Computed values

## Hf₃ZrN₄Cl₄ [Cm, No. 8]
optB88-vdW results
effective mass of electrons: 0.92 mₑ

## GaAl₄, slab cut parallel to the (001) plane, parent-cubic {311} orientation, thickness of about 12 Å, with replacement of the outermost aluminum by thallium
MS2 results
DOS near E_F (about ±0.2 eV): 0.360 states/eV per atom

## Hf₃Zr₄Sn [Pmm2, No. 25], neutral Zr_Hf defect (site 3 of 3), 32-atom supercell, elemental reference states
DFT-PBE results
defect formation energy: 0.0 eV

## Ti2HfCN2 [Immm], (010) surface, 8.9 Å film
DFT-PBE results
workfunction: 3.0 eV

## Pb5S3Se2 [Immm], (010) surface, 6.1 Å film
PW91 results
calculated bandgap: 1.5 eV

## WGeSi [I4mm, No. 107], (110)-oriented surface, 4.6 Å slab
DFT-PBE results
surface formation energy: 1.9 J m-2

## CdSn₃O₄ [Amm2, No. 38]
MACE-MPA-0 (machine-learned potential) results
remark: doubtful: it includes the strain energy of another functional's geometry
heat of formation: -1.3 eV per atom

## NaCrSe₂, slab cut parallel to the (112̄0) plane, ~8 Å thick, indexed on the ordered crystal's axes, outermost Na replaced by Hg
DFT-HSE06 results
calculated bandgap: 0.8 eV